DFT results

Q: What does r2SCAN give for CdZnS2 (space group P-4m2)?
A: The modulus of rigidity (G) is 24 GPa and the Young's modulus of elasticity is 65 GPa.

Task: estimate the r2SCAN result for Li4Be3B3 (space group #229).
Answer: modulus of rigidity (G) 44 GPa and Young's modulus of elasticity 112 GPa

Q: What does r2SCAN give for Mn2Fe3Co4 (space group #139)?
A: The modulus of rigidity (G) is 107 GPa and the Young's modulus of elasticity is 264 GPa.

Task: estimate the r2SCAN result for Cs2AgNbTe4 (space group Fddd).
Answer: modulus of rigidity (G) 6 GPa and Young's modulus of elasticity 15 GPa

Q: What does r2SCAN give for SrPtAs2 (space group #14)?
A: The modulus of rigidity (G) is 28 GPa and the Young's modulus of elasticity is 75 GPa.

Q: What does r2SCAN+U give for Ag2Zn2Fe(PO4)3 (space group #9)?
A: The modulus of rigidity (G) is 44 GPa and the Young's modulus of elasticity is 120 GPa.

Task: estimate the r2SCAN result for FeNi3 (space group #194).
Answer: modulus of rigidity (G) 99 GPa and Young's modulus of elasticity 256 GPa

Q: What does r2SCAN+U give for CrF3 (space group #63)?
A: The modulus of rigidity (G) is 44 GPa and the Young's modulus of elasticity is 100 GPa.

Q: What does r2SCAN give for Li2MgTa2Nb2O8 (space group #6)?
A: The modulus of rigidity (G) is 120 GPa and the Young's modulus of elasticity is 293 GPa.

Task: estimate the r2SCAN+U result for NiV3O8 (space group #1).
Answer: modulus of rigidity (G) 62 GPa and Young's modulus of elasticity 164 GPa

Q: What does r2SCAN give for ordered CsHg0.75Zn0.25In0.5Al0.5Te3 (space group #15)?
A: The modulus of rigidity (G) is 9 GPa and the Young's modulus of elasticity is 23 GPa.

Q: What does r2SCAN give for Pd2GaVO4 (space group #166)?
A: The modulus of rigidity (G) is 72 GPa and the Young's modulus of elasticity is 190 GPa.